L10 TiGa, biaxially strained by -2.4% in the (001) plane
functional: DFT-r2SCAN
lowest optical phonon at the zone centre (negative if imaginary): 207.6 cm⁻¹

BiCu2Sn intermetallic (space group Pmmn)
functional: PET-OMat-S (machine-learned potential)
lowest optical phonon at the zone centre (negative if imaginary): 37.59 cm⁻¹

NiAs-type titanium arsenide, +1.6% biaxial strain in (0001), no Poisson relaxation
functional: DFT-r2SCAN
lowest optical phonon at the zone centre (negative if imaginary): 183.3 cm⁻¹

Ni2MnGa (space group Fm-3m)
functional: DFT-PBE
lowest optical phonon at the zone centre (negative if imaginary): 162.1 cm⁻¹

InWO3 (indium tungsten oxide) (space group Pm-3m), +0.75% [001] uniaxial strain
functional: PET-OMat-S (machine-learned potential)
lowest optical phonon at the zone centre (negative if imaginary): 84.65 cm⁻¹

InBNP (space group P3m1)
functional: DFT (LDA)
lowest optical phonon at the zone centre (negative if imaginary): 128.6 cm⁻¹

NaLiMn3O6 (sodium lithium manganese oxide) (space group C2)
functional: CHGNet 0.3.0 (machine-learned potential)
lowest optical phonon at the zone centre (negative if imaginary): 66.42 cm⁻¹

L12 Pt3Sn (space group Pm-3m), under 2.5 GPa pressure
functional: DFT-r2SCAN
lowest optical phonon at the zone centre (negative if imaginary): 90.66 cm⁻¹

alpha-cesium tin bromide, under uniaxial strain of +2% in the [110] direction, other dimensions fixed
functional: PET-OMat-S (machine-learned potential)
lowest optical phonon at the zone centre (negative if imaginary): -41.93 cm⁻¹

Cd4Zn2S5Te (space group P3m1), at 0.5 GPa
functional: PET-OMAD-S (machine-learned potential)
lowest optical phonon at the zone centre (negative if imaginary): 22.59 cm⁻¹

GaAlN2 (gallium aluminum nitride) (space group P4/mmm), same cell size and shape as ScAlN2
functional: PET-OMat-S (machine-learned potential)
lowest optical phonon at the zone centre (negative if imaginary): 120.1 cm⁻¹

Ba2ZrTiO6 (barium zirconium titanium oxide) (space group P4/mmm)
functional: MACE-MPA-0 (machine-learned potential)
lowest optical phonon at the zone centre (negative if imaginary): -325.9 cm⁻¹